CuAu-type NiPt, (110) surface, 9.6 Å slab by DFT-PBE => γ_surf 2.03 J/m^2
BiCuOSe (P4/nmm, #129), (100) surface, 7.9 Å slab by MACE-MPA-0+D3(BJ) (machine-learned potential) => γ_surf 0.76 J/m^2
CdMgTe2 (P3m1, #156), (11-20) surface, 6.9 Å slab by DFT-r2SCAN => γ_surf 0.32 J/m^2
α-CuInSe2, (110) surface, 6.2 Å slab by DFT-PBEsol (remark: doubtful: it includes the strain energy of another functional's geometry) => γ_surf 0.39 J/m^2
BaAl4 (I4/mmm), (100) surface, 18.1 Å film by MACE-MPA-0 (machine-learned potential) => γ_surf 0.73 J/m^2
InGa4Sb5 (R3m), (11-20) surface, 8.9 Å film by DFT-r2SCAN (remark: doubtful: it includes the strain energy of another functional's geometry) => γ_surf 0.49 J/m^2
InGaAlP3 (Imm2), (010) surface, 8.0 Å film by DFT-r2SCAN (remark: doubtful: it includes the strain energy of another functional's geometry) => γ_surf 0.85 J/m^2
rock salt OSr, (110) surface, 3.6 Å slab by DFT-PBEsol => γ_surf 0.96 J/m^2
Nb5Te4 (I4/m, #87), (001) surface, 7.3 Å slab by DFT-PBE (remark: doubtful: it includes the strain energy of another functional's geometry) => γ_surf 0.99 J/m^2
TeSe5 (C2), (100) surface, 10.5 Å film by DFT-PBEsol => γ_surf 0.36 J/m^2
R-Nb2O5, (100) surface, 19.3 Å slab by DFT-PBEsol => γ_surf 0.77 J/m^2
O3PdSr2 (Immm, #71), (001) surface, 12.7 Å slab by MACE-MPA-0 (machine-learned potential) => γ_surf 0.65 J/m^2
CuInO2 (P3m1, #156), (11-20) surface, 8.6 Å slab by revPBE => γ_surf 0.47 J/m^2
Al2PAs (P3m1), (11-20) surface, 5.9 Å film by SevenNet-l3i5 (machine-learned potential) => γ_surf 0.77 J/m^2
HgMgTe2 (R3m, #160), (11-20) surface, 4.6 Å slab by DFT (LDA) (remark: doubtful: it includes the strain energy of another functional's geometry) => γ_surf 0.30 J/m^2
hexagonal BiNa3 (P63/mmc, #194), (0001) surface, 14.0 Å slab by PET-MAD-S 1.6 (machine-learned potential) => γ_surf 0.36 J/m^2
Au4V (I4/m, #87), (110) surface, 9.2 Å slab by rSCAN (remark: doubtful: it includes the strain energy of another functional's geometry) => γ_surf 1.12 J/m^2
Cd4S3Se (Cm, #8), (010) surface, 10.6 Å slab by Stillinger-Weber (force field) => γ_surf 0.88 J/m^2
stishovite (O2Si) (P42/mnm, #136), (001) surface, 8.1 Å slab by PBE+D3(BJ) (remark: doubtful: it includes the strain energy of another functional's geometry) => γ_surf 2.94 J/m^2 [experimental value: O2Si (amorphous, fused silica): mean surface energy = 0.3 J/m² (approximate, solid-vapour)]
β-N4Si3, (0001) surface, 4.4 Å slab by DFT-PBEsol (remark: doubtful: it includes the strain energy of another functional's geometry) => γ_surf 3.03 J/m^2 [experimental value: N4Si3 (phase not stated): mean surface energy = 1.8 J/m² (clean powder surface)]
rock salt InP (Fm-3m, #225), (110) surface, 5.9 Å slab by DFT-PBEsol (remark: doubtful: it includes the strain energy of another functional's geometry) => γ_surf 0.88 J/m^2 [experimental value: InP (F-43m): surface energy = 0.86 J/m² (single crystal, (110) face, indentation bend fracture)]
FeSi-type CoSi, (001) surface, 6.6 Å slab by RPBE (remark: doubtful: it includes the strain energy of another functional's geometry) => γ_surf 1.66 J/m^2
orthorhombic PtSi (Pnma, #62), (010) surface, 3.6 Å slab by DFT (LDA) => γ_surf 1.46 J/m^2
Ru2Si2Y (I4/mmm, #139), (100) surface, 6.2 Å slab by DFT-PBEsol => γ_surf 2.43 J/m^2
TiMoN2 (P-3m1), (10-10) surface, 4.9 Å film by PET-OMat-S (machine-learned potential) => γ_surf 1.51 J/m^2
ThCr2Si2-type As2BaCo2, (101) surface, 7.6 Å slab by DFT-PBE => γ_surf 0.76 J/m^2
AgAlSSe (Cc, #9), (010) surface, 4.1 Å slab by DFT-r2SCAN (remark: doubtful: it includes the strain energy of another functional's geometry) => γ_surf 0.38 J/m^2
KS2Ti (R-3m, #166), (11-20) surface, 7.3 Å slab by DFT-PBEsol (remark: doubtful: it includes the strain energy of another functional's geometry) => γ_surf 0.42 J/m^2
IrCu2Al3 (Cmmm), (010) surface, 12.5 Å film by PET-OMat-S (machine-learned potential) => γ_surf 1.11 J/m^2
rock-salt ZrN (Fm-3m), (001) surface, 20.5 Å film by PET-MAD-S 1.6 (machine-learned potential) => γ_surf 1.41 J/m^2
Al3Ni (Pm-3m, #221), (111) surface, 8.9 Å slab by EAM (force field) => γ_surf 1.26 J/m^2
NbSi4W (Cmmm, #65), (100) surface, 9.1 Å slab by vdW-DF-cx (remark: doubtful: it includes the strain energy of another functional's geometry) => γ_surf 2.62 J/m^2